orthorhombic Ag₃NbTe₂S₂ (Cmm2) | r2SCAN+rVV10 | rms vibrational amplitude of silver along a single axis at T = 0 K: 0.051 Å | rms vibrational amplitude of niobium along a single axis at T = 0 K: 0.037 Å | rms vibrational amplitude of tellurium along a single axis at T = 0 K: 0.043 Å | rms vibrational amplitude of sulfur along a single axis at T = 0 K: 0.054 Å